Calculated properties

Zr$_4$IrGa (I422, No. 97), (100) facet, 16.5 Å film / WC / DOS within ~0.2 eV of E$_F$ 1.066 states/eV per atom
PtIn$_5$ (I4/mcm, No. 140), (100) facet, 3.5 Å film / HISS / DOS within ~0.2 eV of E$_F$ 0.502 states/eV per atom
Sc4FeAl3 (P4/mmm), (110) surface, 6.8 Å film / r2SCAN meta-GGA / DOS within ~0.2 eV of E$_F$ 0.904 states/eV per atom
YPd$_5$Al$_2$ (I4/mmm, No. 139), (100) facet, 6.1 Å film / BEEF-vdW (remark: doubtful) / DOS within ~0.2 eV of E$_F$ 0.325 states/eV per atom
Hf$_3$Ge$_2$ (P4/mbm, No. 127), (101) facet, 9.7 Å film / r2SCAN meta-GGA / DOS within ~0.2 eV of E$_F$ 0.743 states/eV per atom
Fe6Co (I4/mmm), (101) surface, 8.3 Å film / BEEF-vdW / DOS within ~0.2 eV of E$_F$ 0.916 states/eV per atom / spin polarization P close to the Fermi level -48.08 % / largest atomic spin magnetic moment 2.920 μB
MoSi2-type Au$_2$Al, (101) facet, 6.2 Å film / HISS / DOS within ~0.2 eV of E$_F$ 0.276 states/eV per atom
Ti$_2$CoGa (P4/mmm, No. 123), (110) facet, 5.9 Å film / HSE06 hybrid DFT / DOS within ~0.2 eV of E$_F$ 0.548 states/eV per atom
BaSr$_2$Ga$_2$Si$_2$, (010)-cut slab, about 12 Å thick (on the ordered crystal's own axes), with La for the outermost Ba / r2SCAN meta-GGA / DOS within ~0.2 eV of E$_F$ 0.491 states/eV per atom
TiV$_2$C$_2$ (Immm, No. 71) / MS-PBEl / DOS within ~0.2 eV of E$_F$ 0.380 states/eV per atom
NbTi2C3 (P-3m1), (11-20) surface, 9.2 Å film / DFT (PBEsol) / DOS within ~0.2 eV of E$_F$ 0.409 states/eV per atom
LaYNiCu (F-43m, No. 216) / MS1 / DOS within ~0.2 eV of E$_F$ 0.723 states/eV per atom / Fermi-surface average of v$_F$ 4.257 10⁵ m/s